W(110) in contact with ζ-Fe2N-type Mo2C(111); r2SCAN+rVV10; work of separation: 4.54 J/m^2; min(W_sep, 2γ_metal): 4.54 J/m^2; wetting angle θ: 80.8 deg; vertical distance across the interface: 1.76 angstrom
I4/m Ga2Te5(101) covered by F-43m GaP(110); r2SCAN+rVV10; work of separation: 0.914 J/m^2; minimum interfacial distance: 2.37 angstrom; dipole potential step across the interface: 0.112 eV
P-4m2 AlInAs2(001) [zincblende (100)] covered by Fm-3m LiI(100); r2SCAN+rVV10; work of separation: 0.517 J/m^2; minimum interfacial distance: 2.75 angstrom; dipole potential step across the interface: -0.143 eV
P6_3mc AlN(10-10) covered by P4_2/mnm IrO2(110); r2SCAN+rVV10 (remark: this method failed a lab check: work of separation); work of separation: 2.17 J/m^2
Fm-3m NaCl(100) covered by Pmmn CuTe(001); r2SCAN+rVV10 (remark: this method failed a lab check: work of separation); work of separation: 0.245 J/m^2
Fm-3m MgO(100) covered by Fm-3m KF(100); r2SCAN+rVV10; work of separation: 0.329 J/m^2; minimum interfacial distance: 2.15 angstrom; dipole potential step across the interface: -1.43 eV
Pm-3m YAg(111) covered by P6_3/mmc Co(0001); r2SCAN+rVV10; work of separation: 2.75 J/m^2; minimum interfacial distance: 2.60 angstrom; CPD: 1.47 eV
P42/mnm ZnF2(100) on C2/c Nb2O5(001), fit 2; r2SCAN+rVV10; work of separation: 0.872 J/m^2; minimum interfacial distance: 1.88 angstrom; dipole potential step across the interface: 0.212 eV
Fd-3m ZnGa2O4(111) covered by Fm-3m Au(111), lattice match 2; r2SCAN+rVV10 (remark: this method failed a lab check: work of separation); work of separation: 1.77 J/m^2
P63/mmc MoTe2(0001) on R3m Sb2TeSe2(0001); r2SCAN+rVV10; work of separation: 0.282 J/m^2; minimum interfacial distance: 3.80 angstrom
Pnma TlF3(010) covered by Pmmn Ag3Sn(001); r2SCAN+rVV10 (remark: this method failed a lab check: work of separation); work of separation: 3.23 J/m^2
P2_1 Te2O5(10-1) covered by P4_2/mnm ZnF2(101), lattice match 4; r2SCAN+rVV10; work of separation: 1.20 J/m^2; minimum interfacial distance: 1.97 angstrom; dipole potential step across the interface: -0.119 eV
I-43d Bi4Si3O12(110) covered by P4_2/nmc ZrO2(100); r2SCAN+rVV10; work of separation: 1.52 J/m^2; minimum interfacial distance: 2.03 angstrom; dipole potential step across the interface: -1.35 eV
Fm-3m LaN(100) covered by Fm-3m NaCl(100); r2SCAN+rVV10; work of separation: 0.732 J/m^2; minimum interfacial distance: 2.87 angstrom; dipole potential step across the interface: 0.496 eV
P42/mnm RuO2(100) on Im-3m Na(100), fit 3; r2SCAN+rVV10; work of separation: 2.35 J/m^2; minimum interfacial distance: 2.16 angstrom; CPD: 3.25 eV
P6_3mc GaN(10-10) covered by R-3m Ti5Al2C3(0001); r2SCAN+rVV10 (remark: this method failed a lab check: work of separation); work of separation: 3.93 J/m^2
Cr(110) in contact with Al-terminated 211 MAX-type Ta2AlC(0001); r2SCAN+rVV10; work of separation: 3.66 J/m^2; min(W_sep, 2γ_metal): 3.66 J/m^2; vertical distance across the interface: 2.19 angstrom
F-43m CdTe(111)B covered by R-3m Sr3P2O8(0001); r2SCAN+rVV10; work of separation: 0.755 J/m^2; minimum interfacial distance: 2.27 angstrom; dipole potential step across the interface: -2.11 eV
Fd-3m CoCr2O4(100) covered by Pm-3m KZnF3(100); r2SCAN+rVV10; work of separation: 1.66 J/m^2; minimum interfacial distance: 1.89 angstrom; dipole potential step across the interface: -1.99 eV
I4/m Hf5Te4(110) on P-3m1 Ta2C(01-11); r2SCAN+rVV10; work of separation: 1.88 J/m^2; minimum interfacial distance: 2.35 angstrom; CPD: -1.01 eV
P4_132 Nb3Al2C(100) covered by Fm-3m LaTe(100); r2SCAN+rVV10; work of separation: 1.71 J/m^2; minimum interfacial distance: 2.68 angstrom; CPD: -1.05 eV
P4_2/mnm ZnF2(110) covered by Im-3m Fe(100); r2SCAN+rVV10 (remark: this method failed a lab check: work of separation); work of separation: 1.10 J/m^2
Ni(001) on MgO(001) (rock salt structure); r2SCAN+rVV10 (remark: this method failed a lab check: a work of adhesion's change between two substrates); work of separation: 1.06 J/m^2; min(W_sep, 2γ_metal): 1.06 J/m^2; wetting angle θ: 130 deg [expt.: Ni on MgO: work of adhesion = 0.788 J/m² (liquid metal, sessile drop)]
Fm-3m ThO2(111) on P-31m InSiTe3(0001); r2SCAN+rVV10; work of separation: 0.434 J/m^2; minimum interfacial distance: 3.56 angstrom; dipole potential step across the interface: 0.198 eV
I-42m Cu2HgSiTe4(001) covered by Fm-3m KCl(100); r2SCAN+rVV10; work of separation: 0.295 J/m^2; minimum interfacial distance: 2.40 angstrom; dipole potential step across the interface: -1.03 eV
C2/m Ga2O3(100) covered by Ibam Na3AgO2(110); r2SCAN+rVV10; work of separation: 1.28 J/m^2; minimum interfacial distance: 1.89 angstrom; dipole potential step across the interface: -2.48 eV
P6_3/mmc TlInS2(0001) covered by P-3m1 MgBr2(0001); r2SCAN+rVV10; work of separation: 0.154 J/m^2; minimum interfacial distance: 3.86 angstrom; dipole potential step across the interface: -0.270 eV
P4/nmm NdOCl(001) covered by Fm-3m SrF2(111), lattice match 2; r2SCAN+rVV10; work of separation: 0.211 J/m^2; minimum interfacial distance: 2.97 angstrom; dipole potential step across the interface: 0.240 eV
Fm-3m Li2Se(111) covered by P-3m1 MgI2(0001); r2SCAN+rVV10; work of separation: 0.231 J/m^2; minimum interfacial distance: 2.99 angstrom; dipole potential step across the interface: -0.354 eV
P4_2/mmc PtS(101) covered by P6_3mc CdS(11-20); r2SCAN+rVV10; work of separation: 1.03 J/m^2; minimum interfacial distance: 2.39 angstrom; dipole potential step across the interface: 0.00614 eV
Pnna BiTaO4(010) covered by R-3 CaSnF6(01-12); r2SCAN+rVV10; work of separation: 0.232 J/m^2; minimum interfacial distance: 2.88 angstrom; dipole potential step across the interface: 0.0932 eV
Fm-3m Ni(111) covered by Fm-3m Al(111); r2SCAN+rVV10; work of separation: 4.01 J/m^2; minimum interfacial distance: 2.24 angstrom; CPD: -0.855 eV